Calculated properties

## intermetallic Sr3PdSn3Bi2 (space group #157), neutral tin-on-bismuth antisite, supercell of 27 atoms
DFT (LDA) results
density of states within about 0.4 eV of the Fermi level: 0.463 states/eV per atom

## Nb3Ru5B2 (space group P4/mbm), neutral B vacancy, 40-atom cell
HISS results
density of states within about 0.4 eV of the Fermi level: 0.200 states/eV per atom

## intermetallic YCo3Ga2 (space group #191)
DFT (r2SCAN) results
density of states within about 0.4 eV of the Fermi level: 0.668 states/eV per atom
spin polarisation near the Fermi level: -34.09 %
largest spin moment on one atom: 1.775 μB

## hafnium tantalum titanium selenide HfTa2TiSe8, phosphorus atom occupying a selenium lattice site (site 1 of 8) in a sheet, 1-in-32 replacement
DFT (r2SCAN) results
remark: doubtful: the cells may differ in a second way, such as a distortion that only some of them made, so their differences needn't come from the stated change
density of states within about 0.4 eV of the Fermi level: 0.315 states/eV per atom

## intermetallic PtNi2Cu3Al6 (space group #42)
DFT (r2SCAN) results
density of states within about 0.4 eV of the Fermi level: 0.232 states/eV per atom

## intermetallic Ta6VRu (space group #139)
DFT-PBEsol results
density of states within about 0.4 eV of the Fermi level: 0.956 states/eV per atom

## intermetallic Ni2AuSn4 (space group #166), magnesium atom occupying a gold lattice site, 1-in-4 replacement
DFT (r2SCAN) results
density of states within about 0.4 eV of the Fermi level: 0.355 states/eV per atom

## S2SeY3 (space group #164), neutral nitrogen interstitial, supercell of 24 atoms
MS-B86bl results
density of states within about 0.4 eV of the Fermi level: 0.383 states/eV per atom

## ThCr2Si2-type Co2Si2Sr, neutral silicon-site vacancy, supercell of 25 atoms
HSE12s results
density of states within about 0.4 eV of the Fermi level: 0.319 states/eV per atom

## C4HfSiTi6 (space group #187), zirconium atom occupying a titanium lattice site (site 2 of 3), 1-in-24 replacement
DFT (r2SCAN) results
density of states within about 0.4 eV of the Fermi level: 0.427 states/eV per atom

## C3Si5 (space group #156), neutral silicon-site vacancy (site 3 of 5), supercell of 32 atoms
DFT (LDA) results
density of states within about 0.4 eV of the Fermi level: 0.107 states/eV per atom

## AsLa8S3Te4 (space group #166), bromine atom occupying a sulfur lattice site, 1-in-6 replacement
DFT (LDA) results
density of states within about 0.4 eV of the Fermi level: 0.424 states/eV per atom

## Ba8RhAu2Cu (space group P2/m), neutral Ba vacancy (next to 2 Au and 1 Rh), 24-atom cell
DFT (r2SCAN) results
density of states within about 0.4 eV of the Fermi level: 0.698 states/eV per atom

## Au5Ag4In6 (space group Cm), Ge substituting for In (site 1 of 6), 1 in 18
v2-sregTM results
density of states within about 0.4 eV of the Fermi level: 0.351 states/eV per atom

## As3GeNi4Y2 (space group #115), neutral nickel-site vacancy (site 1 of 3), supercell of 30 atoms
hybrid DFT (HSE06) results
density of states within about 0.4 eV of the Fermi level: 0.353 states/eV per atom

## intermetallic Sc3Sn (space group #221)
DFT (r2SCAN) results
density of states within about 0.4 eV of the Fermi level: 1.551 states/eV per atom
shear modulus (Hill average): 29.67 GPa
Young's modulus (Hill average): 77.60 GPa
elastic constant C11: 91.70 GPa
elastic constant C12: 55.04 GPa
elastic constant C44: 40.98 GPa

## A15 AuTa3 (space group #223), niobium atom occupying a gold lattice site, doped with 25% niobium
HSEsol results
density of states within about 0.4 eV of the Fermi level: 0.637 states/eV per atom

## W3Se2 (space group I4/mmm)
TPSS results
density of states within about 0.4 eV of the Fermi level: 0.749 states/eV per atom

## intermetallic PtAu2Sn3 (space group #167), gallium atom occupying a tin lattice site, 1-in-12 replacement
hybrid DFT (HSE06) results
density of states within about 0.4 eV of the Fermi level: 0.299 states/eV per atom

## CaRh2Ge2 (space group I4/mmm)
DFT (r2SCAN) results
density of states within about 0.4 eV of the Fermi level: 0.330 states/eV per atom

## Ti3InS6 (space group P-3m1), neutral S vacancy (site 2 of 3), 30-atom cell
rVV10 results
density of states within about 0.4 eV of the Fermi level: 0.582 states/eV per atom

## rocksalt GaTe (space group #225), iron atom occupying a gallium lattice site, 1-in-27 replacement
DFT-PBEsol results
remark: doubtful
density of states within about 0.4 eV of the Fermi level: 0.388 states/eV per atom

## LaRu2Sb2 (space group Cmme)
vdW-DF-cx results
density of states within about 0.4 eV of the Fermi level: 0.669 states/eV per atom

## V2Pt9Ag (space group P4/mmm), neutral Pt vacancy (site 2 of 4), 24-atom cell
DFT-PBEsol results
density of states within about 0.4 eV of the Fermi level: 0.971 states/eV per atom
spin polarisation near the Fermi level: 15.03 %
net spin moment of the cell: 0.915 μB
largest spin moment on one atom: 0.309 μB